Calculated properties

## an O vacancy near the interface of SiO2 on Si(001), 5.9 Å into the amorphous SiO2 from interface 1, total charge 0, reaction: Si-Si + a free H atom → Si• + H-Si, or a bridge of H
DFT-r2SCAN results
remark: one path at one site in one model; more than one step, with one saddle converged; not checked against measurements
reverse barrier: 1.02 eV

## AlN(10-10), with one NH2 on each top Al and one H on each top N, etch step *Al + *NH + HF(g) + NH3(g) → *Al-F + *NH-H + NH3(g) (HF splitting its H-F bond over Al and NH, with NH3 as the proton's relay), 0.93 nm² cell
rev-vdW-DF2//r2SCAN+rVV10 results
remark: not checked against measurements; a barrierless path may exist; a higher saddle may lie on the way; other bonds change too; the saddle covers only a later part of the step; the saddle covers only part of the step
reverse barrier (from an intermediate): 0.54 eV

## SiO2 on Si0.75Ge0.25(001) coherently strained to Si, Si dangling bond (backed by two Si and one Ge, a centre of the Pb family) near the interface, 0.9 Å into the Si0.75Ge0.25 from interface 1, total charge -1, reaction: Si-H → bare Si + H in a nearby bond
DFT-HSE06 results
remark: one path at one site in one model; the bonds that change differ from those named; the products have a lower arrangement; this method missed its lab check
reverse barrier: 0.04 eV

## amorphous SiO2 slab carrying 4.1 F atoms per nm² of surface, etch step (*O)SiF3 + HF(g) + NH3(g) → *OH + NH3(g) + SiF4(g) (HF breaking the last Si-O back bond, with NH3 as the proton's relay; once the site has reacted with 2 HF), Si site with initial Si-F bond lengths of 1.56, 1.57 and 1.57 Å and Si-O of 1.60 Å, cleavage of the 1.60 Å bond, 1.45 nm² surface cell
r2SCAN+rVV10 results
remark: this method missed its lab check on barriers; a barrierless path may exist; a higher saddle may lie on the way; one patch of a glass that a learned potential made; one site of one small amorphous model; the saddle covers only a later part of the step; the saddle covers only part of the step; the surface is metastable, as it has a lower form
reverse barrier (from the adsorbed products): 0.05 eV

## Si(100)-(2×1), with one Cl on each dimer atom, etch step Cl(g) → Cl (on its neighbour Si), with none of the surface's bonds parted (the first reaction of Cl• near the C-Si back bond of (*Si)2(*SiCl)CCl; C in place of the reacting Si atom), 1.18 nm² cell
RPBE//r2SCAN+rVV10 results
remark: r2SCAN+rVV10 missed its lab check on barriers; a structure isn't fully relaxed; another bond may react more easily; its electronic state is in doubt; semilocal DFT tends to lower or remove radicals' barriers; the etchant has already bound at the start; the saddle covers only part of the step; the saddle may be that of another motion
reverse barrier: 0.12 eV